Computed values

According to DFT (r2SCAN), Cu2ZnSiS4 (space group Pmn2_1) (P = 2.5 GPa) has a longest Cu bond length in the first coordination shell of 2.281 Å and a volumetric change of -2.659 %.

According to DFT (r2SCAN), ε-Cu3Sn (space group Pmmn) (under +1.5% shear between [010] and [100]) (remark: doubtful: two programs disagree under PBEsol) has a longest Cu bond length in the first coordination shell of 2.961 Å.

According to hybrid DFT (HSE06), barium copper nickel oxide (Ba2CuNiO4) (space group C2/m) (biaxial ε_∥ = -2%, (001) plane) has a longest Cu bond length in the first coordination shell of 1.947 Å and an ε_zz (z normal to the (001) plane) of 1.249 %.

According to DFT (r2SCAN), Cu2GeSTe2 (space group Imm2) has a longest Cu bond length in the first coordination shell of 2.263 Å.

According to hybrid DFT (HSE06), chalcostibite CuSbS2 (space group Pnma) (biaxial ε_∥ = -2.4%, (001) plane) has a longest Cu bond length in the first coordination shell of 2.325 Å and an ε_zz (z normal to the (001) plane) of 1.991 %.

According to hybrid DFT (HSE06), CuSnF6 (space group P-1) (-4.5% uniaxial strain along [010]) has a longest Cu bond length in the first coordination shell of 1.943 Å and a strain averaged over the two transverse directions of 0.306 %.

According to DFT (r2SCAN), barium copper arsenide (BaCu4As2) (space group Cmmm) has a longest Cu bond length in the first coordination shell of 2.904 Å.

At the DFT (r2SCAN) level, CuNiO2 (space group C2/m) (-0.5% biaxial strain in the (001) plane) (remark: doubtful) shows a longest Cu bond length in the first coordination shell of 1.963 Å and an ε_zz (z normal to the (001) plane) of 0.410 %.

At the r²SCAN+D3(BJ) level, CuAlCOCl4 (space group P-1) (uniaxial [100] strain of -0.5%) shows a longest Cu bond length in the first coordination shell of 1.801 Å and a strain averaged over the two transverse directions of 0.251 %.

According to DFT (r2SCAN), chromium copper telluride (CrCuTe4) (space group P2/m) (biaxial ε_∥ = -1.5%, (100) plane) has a longest Cu bond length in the first coordination shell of 2.550 Å and an ε_zz (z normal to the (100) plane) of 0.904 %.

According to hybrid DFT (HSE06), RbTlCuAuI4 (space group C2) (uniaxial [100] strain of -0.5%) has a longest Cu bond length in the first coordination shell of 2.840 Å and a strain averaged over the two transverse directions of 0.181 %.

At the DFT (PBEsol) level, CuIr3 (space group Cmmm) (-1.2% uniaxial strain along [100]) shows a longest Cu bond length in the first coordination shell of 2.687 Å and a strain averaged over the two transverse directions of 0.381 %.

According to hybrid DFT (HSE06), K4Cu4SeS3 (space group Imm2) has a longest Cu bond length in the first coordination shell of 2.430 Å.

At the DFT (r2SCAN) level, Ba2CuO3 (space group Immm) (+0.5% uniaxial strain along [001]) shows a longest Cu bond length in the first coordination shell of 2.055 Å and a strain averaged over the two transverse directions of -0.167 %.

At the DFT (r2SCAN) level, Cu2HgGeS2Te2 (space group Fmm2) (biaxial ε_∥ = -1.6%, (010) plane) shows a longest Cu bond length in the first coordination shell of 2.552 Å and an ε_zz (z normal to the (010) plane) of 1.115 %.

At the DFT (r2SCAN) level, the Ti-Cd-Cu compound Ti6Cd2Cu (space group Fmmm) (uniaxial [010] strain of +1.5%) shows a longest Cu bond length in the first coordination shell of 3.021 Å.